linear response in r2SCAN predicts that NbTcN in P4/nmm (spin-orbit: if heavy) has an electron-phonon coupling λ of 0.64.
linear response in r2SCAN gives AlNiSi in No. 131 (spin-orbit: if heavy) an electron-phonon coupling λ of 0.23.